compound, symmetry, system, functional, remark, "shortest Cu–O bond length, q = +5 [Å]"
ferroelectric lithium metatantalate, "R3c, no. 161", Cu in an interstitial position (Cu(i)), r2SCAN, the guest may have taken a host atom's site; this charge state isn't settled, 1.91